{"formula": "amorphous InGaZnO4", "case": "Zn atom (bonded to 4 O at 1.94 to 2.02 Å), defect-free, quenched sample 7", "xc": "r2SCAN with semicore states", "remark": "such values missed their lab check; a learned potential made the glass", "quadrupole coupling C_Q of ⁶⁷Zn [MHz]": -12.2}
{"formula": "amorphous multicomponent oxide with In, Ga and Zn cations in a mole ratio of 1:3:2", "case": "Zn atom (bonded to 4 O; 3.77 Å from the defect) (the higher in coupling of 2 such) at an O vacancy holding two H (charge 0; as two H on metals; the missing O was bonded to 2 Ga and 1 Zn; nearest metals Ga at 1.7 Å, Zn at 2.0 Å, Ga at 2.0 Å, Ga at 3.1 Å and In at 3.4 Å)", "xc": "r2SCAN", "remark": "such values missed their lab check; a learned potential made the glass", "quadrupole coupling C_Q of ⁶⁷Zn [MHz]": 22.8, "field-gradient asymmetry η": 0.74}
{"formula": "amorphous multicomponent oxide with In, Ga and Zn cations in a mole ratio of 4:2:3", "case": "Zn atom (bonded to 3 O; to 5 O without the defect; 1.96 Å from the defect) at an O vacancy (charge 0; the missing O was bonded to 1 In, 1 Ga and 2 Zn; nearest metals Ga at 1.7 Å, Zn at 1.9 Å, Zn at 2.0 Å, In at 2.9 Å and Ga at 3.2 Å)", "xc": "HSE06 on r2SCAN geometries", "remark": "such values missed their lab check; a learned potential made the glass; the sign means little, as η is near 1", "quadrupole coupling C_Q of ⁶⁷Zn [MHz]": 14.6}
{"formula": "amorphous In-Ga-Zn oxide (In:Ga:Zn = 2:1:3)", "case": "Zn atom (bonded to 4 O; 3.04 Å from the defect) at interstitial H (charge +1; as a hydroxyl; nearest metals In at 2.3 Å, Zn at 2.5 Å, In at 2.6 Å, Zn at 3.0 Å and In at 3.1 Å)", "xc": "HSE06 on r2SCAN geometries", "remark": "such values missed their lab check; a learned potential made the glass; the sign means little, as η is near 1", "quadrupole coupling C_Q of ⁶⁷Zn [MHz]": 22.9}
{"formula": "amorphous multicomponent oxide with In, Ga and Zn cations in a mole ratio of 5:1:3", "case": "Zn atom (bonded to 4 O; 2.42 Å from the defect) at interstitial H (charge -1; as a hydroxyl; nearest metals Zn at 2.4 Å, Ga at 2.5 Å, In at 2.6 Å, In at 2.7 Å and In at 2.8 Å)", "xc": "HSE06 on r2SCAN geometries", "remark": "such values missed their lab check; a learned potential made the glass; metals trap two of the electrons, and in HSE06 such forms are almost never as stable as charge +1", "quadrupole coupling C_Q of ⁶⁷Zn [MHz]": 23.8}
{"formula": "amorphous In-Zn mixed oxide with a molar In-to-Zn ratio of 1:5", "case": "Zn atom (bonded to 5 O at 1.96 to 2.20 Å), melt-quench model no. 2, without defects", "xc": "r2SCAN", "remark": "such values missed their lab check; a learned potential made the glass", "quadrupole coupling C_Q of ⁶⁷Zn [MHz]": 17.7, "field-gradient asymmetry η": 0.58}
{"formula": "amorphous In-Zn mixed oxide with a molar In-to-Zn ratio of 1:3", "case": "Zn atom (bonded to 4 O; 2.68 Å from the defect) (the higher in coupling of 2 such) at interstitial H (charge +1; as a hydroxyl; nearest metals Zn at 2.5 Å, Zn at 2.5 Å, Zn at 2.5 Å, Zn at 2.6 Å and Zn at 2.7 Å)", "xc": "r2SCAN", "remark": "such values missed their lab check; a learned potential made the glass", "quadrupole coupling C_Q of ⁶⁷Zn [MHz]": 19.9, "field-gradient asymmetry η": 0.48}
{"formula": "amorphous In-Ga-Zn oxide (In:Ga:Zn = 3:1:1)", "case": "Zn atom (neighbours O at 1.91, 1.99 and 2.00 Å; H at 1.62 Å; nearest metal In at 3.01 Å; 1.62 Å from the defect) at an O vacancy holding one H (charge -1; as H on metal; the missing O was bonded to 2 In and 1 Zn; nearest metals Ga at 1.1 Å, Zn at 1.8 Å, Zn at 2.0 Å, In at 3.3 Å and Zn at 3.4 Å)", "xc": "r2SCAN", "remark": "such values missed their lab check; a learned potential made the glass; it may ionize in a larger cell; metals trap two of the electrons, and in HSE06 such forms are almost never as stable as charge +1", "quadrupole coupling C_Q of ⁶⁷Zn [MHz]": 15.6, "field-gradient asymmetry η": 0.47}
{"formula": "amorphous multicomponent oxide with In, Ga and Zn cations in a mole ratio of 3:1:2", "case": "Zn atom (bonded to 5 O; 3.73 Å from the defect) at an O vacancy (charge 0; the missing O was bonded to 2 In, 1 Ga and 1 Zn; nearest metals In at 1.5 Å, In at 1.7 Å, Ga at 2.3 Å, Zn at 2.9 Å and Ga at 3.4 Å)", "xc": "r2SCAN", "remark": "such values missed their lab check; a learned potential made the glass; includes a lasting rearrangement of the glass", "quadrupole coupling C_Q of ⁶⁷Zn [MHz]": 14.6, "field-gradient asymmetry η": 0.10}
{"formula": "amorphous multicomponent oxide with In, Ga and Zn cations in a mole ratio of 4:1:1", "case": "Zn atom (bonded to 4 O at 1.92 to 2.15 Å), melt-quench model no. 2, without defects", "xc": "HSE06 on r2SCAN geometries", "remark": "such values missed their lab check; a learned potential made the glass; the sign means little, as η is near 1", "quadrupole coupling C_Q of ⁶⁷Zn [MHz]": -16.3}
{"formula": "amorphous multicomponent oxide with In, Ga and Zn cations in a mole ratio of 1:1:2", "case": "Zn atom (bonded to 4 O at 1.95 to 2.06 Å), melt-quench model no. 4, without defects", "xc": "HSE06 on r2SCAN geometries", "remark": "such values missed their lab check; a learned potential made the glass", "quadrupole coupling C_Q of ⁶⁷Zn [MHz]": -13.1}
{"formula": "amorphous In-Ga-Zn oxide (In:Ga:Zn = 3:2:1)", "case": "Zn atom (bonded to 5 O at 1.97 to 2.47 Å), defect-free, quenched sample 2", "xc": "HSE06 on r2SCAN geometries", "remark": "such values missed their lab check; a learned potential made the glass", "quadrupole coupling C_Q of ⁶⁷Zn [MHz]": 14.1}
{"formula": "amorphous multicomponent oxide with In, Ga and Zn cations in a mole ratio of 1:1:4", "case": "Zn atom (bonded to 4 O; 3.87 Å from the defect) (the higher in coupling of 2 such) at an O vacancy holding two H (charge 0; as two H on metals; the missing O was bonded to 1 Ga and 2 Zn; nearest metals Zn at 1.8 Å, Zn at 1.9 Å, Ga at 2.4 Å, Zn at 3.3 Å and Ga at 3.3 Å)", "xc": "HSE06 on r2SCAN geometries", "remark": "such values missed their lab check; a learned potential made the glass", "quadrupole coupling C_Q of ⁶⁷Zn [MHz]": 23.0}
{"formula": "amorphous Ga-Zn mixed oxide with a molar Ga-to-Zn ratio of 1:5", "case": "Zn atom (bonded to 3 O; 2.81 Å from the defect) at an O vacancy (charge 0; the missing O was bonded to 1 Ga and 2 Zn; nearest metals Ga at 1.6 Å, Zn at 1.7 Å, Zn at 2.4 Å, Zn at 2.8 Å and Zn at 2.8 Å)", "xc": "r2SCAN", "remark": "such values missed their lab check; a learned potential made the glass", "quadrupole coupling C_Q of ⁶⁷Zn [MHz]": 48.9, "field-gradient asymmetry η": 0.68}
{"formula": "amorphous multicomponent oxide with In, Ga and Zn cations in a mole ratio of 1:4:1", "case": "Zn atom (bonded to 4 O at 1.87 to 2.07 Å), melt-quench model no. 1, without defects", "xc": "r2SCAN", "remark": "such values missed their lab check; a learned potential made the glass", "quadrupole coupling C_Q of ⁶⁷Zn [MHz]": 26.3, "field-gradient asymmetry η": 0.29}
{"formula": "amorphous In-Zn oxide (In:Zn = 1:1)", "case": "Zn atom (bonded to 5 O at 1.98 to 2.14 Å), defect-free, quenched sample 2", "xc": "r2SCAN", "remark": "such values missed their lab check; a learned potential made the glass", "quadrupole coupling C_Q of ⁶⁷Zn [MHz]": 14.0, "field-gradient asymmetry η": 0.19}
{"formula": "amorphous In-Ga-Zn oxide (In:Ga:Zn = 2:2:1)", "case": "Zn atom (bonded to 4 O; 3.10 Å from the defect) at interstitial H (charge +1; as a hydroxyl; nearest metals In at 2.3 Å, In at 2.6 Å, In at 2.7 Å, In at 2.7 Å and Ga at 3.0 Å)", "xc": "HSE06 on r2SCAN geometries", "remark": "such values missed their lab check; a learned potential made the glass; includes a lasting rearrangement of the glass", "quadrupole coupling C_Q of ⁶⁷Zn [MHz]": 20.0}
{"formula": "amorphous Ga-Zn oxide (Ga:Zn = 5:1)", "case": "Zn atom (bonded to 4 O; 2.38 Å from the defect) at an O vacancy (charge +2; the missing O was bonded to 2 Ga and 1 Zn; nearest metals Ga at 2.0 Å, Zn at 2.4 Å, Ga at 2.9 Å, Ga at 3.0 Å and Ga at 3.1 Å)", "xc": "HSE06 on r2SCAN geometries", "remark": "such values missed their lab check; a learned potential made the glass; includes a lasting rearrangement of the glass", "quadrupole coupling C_Q of ⁶⁷Zn [MHz]": 33.0}
{"formula": "amorphous multicomponent oxide with In, Ga and Zn cations in a mole ratio of 2:1:1", "case": "Zn atom (bonded to 4 O; 2.63 Å from the defect) at interstitial H (charge -1; as a hydroxyl; nearest metals Ga at 2.3 Å, Ga at 2.4 Å, Zn at 2.6 Å, Zn at 2.6 Å and Zn at 2.6 Å)", "xc": "r2SCAN", "remark": "such values missed their lab check; a learned potential made the glass; it may ionize in a larger cell; metals trap two of the electrons, and in HSE06 such forms are almost never as stable as charge +1", "quadrupole coupling C_Q of ⁶⁷Zn [MHz]": -20.9, "field-gradient asymmetry η": 0.78}
{"formula": "amorphous multicomponent oxide with In, Ga and Zn cations in a mole ratio of 5:1:6", "case": "Zn atom (bonded to 4 O; 2.46 Å from the defect) at interstitial H (charge -1; as a hydroxyl; nearest metals Zn at 2.1 Å, In at 2.4 Å, Zn at 2.5 Å, Zn at 2.6 Å and Zn at 2.9 Å)", "xc": "r2SCAN", "remark": "such values missed their lab check; a learned potential made the glass; the structure isn't a minimum in HSE06; it may ionize in a larger cell; metals trap two of the electrons, and in HSE06 such forms are almost never as stable as charge +1; includes a lasting rearrangement of the glass", "quadrupole coupling C_Q of ⁶⁷Zn [MHz]": 15.5, "field-gradient asymmetry η": 0.67}
{"formula": "amorphous Ga-Zn oxide (Ga:Zn = 1:1)", "case": "Zn atom (bonded to 4 O; 2.94 Å from the defect) at interstitial H (charge +1; as a hydroxyl; nearest metals Ga at 2.3 Å, Zn at 2.3 Å, Ga at 2.4 Å, Ga at 2.6 Å and Zn at 2.8 Å)", "xc": "LAK on r2SCAN geometries", "remark": "such values missed their lab check; a learned potential made the glass", "quadrupole coupling C_Q of ⁶⁷Zn [MHz]": 27.6}
{"formula": "amorphous In-Ga-Zn oxide (In:Ga:Zn = 2:1:2)", "case": "Zn atom (bonded to 3 O and 1 H; to 4 O without the defect; 1.66 Å from the defect) at an O vacancy holding one H (charge -1; as H on metal; the missing O was bonded to 1 In, 1 Ga and 1 Zn; nearest metals Ga at 1.8 Å, Zn at 2.0 Å, In at 2.5 Å, Zn at 3.0 Å and Zn at 3.3 Å)", "xc": "HSE06 on r2SCAN geometries", "remark": "such values missed their lab check; a learned potential made the glass; it may ionize in a larger cell; metals trap two of the electrons, and in HSE06 such forms are almost never as stable as charge +1; includes a lasting rearrangement of the glass", "quadrupole coupling C_Q of ⁶⁷Zn [MHz]": -19.8}
{"formula": "amorphous multicomponent oxide with In, Ga and Zn cations in a mole ratio of 1:3:6", "case": "Zn atom (bonded to 5 O; 3.62 Å from the defect) at an O vacancy holding one H (charge +1; as H on metal; the missing O was bonded to 1 In, 1 Ga and 2 Zn; nearest metals Ga at 1.9 Å, Zn at 2.0 Å, Zn at 2.4 Å, In at 2.8 Å and Zn at 3.6 Å)", "xc": "HSE06 on r2SCAN geometries", "remark": "such values missed their lab check; a learned potential made the glass", "quadrupole coupling C_Q of ⁶⁷Zn [MHz]": 17.3}
{"formula": "amorphous In-Zn mixed oxide with a molar In-to-Zn ratio of 1:2", "case": "Zn atom (bonded to 4 O; 3.93 Å from the defect) at an O vacancy holding two H (charge 0; as two H on metals; the missing O was bonded to 4 In; nearest metals In at 2.3 Å, In at 2.6 Å, In at 2.6 Å, In at 2.8 Å and Zn at 3.0 Å)", "xc": "HSE06 on r2SCAN geometries", "remark": "such values missed their lab check; a learned potential made the glass", "quadrupole coupling C_Q of ⁶⁷Zn [MHz]": 23.0}